DFT results

a learned potential (on structures that it relaxed and DFT didn't) gives ordered Sn0.5Ge0.5O2 [Cmmm, No. 65] (ion: Li, by: interstitial, directions: 1) a ML-potential diffusion barrier for interstitial lithium along the most favourable path of 0.10 eV.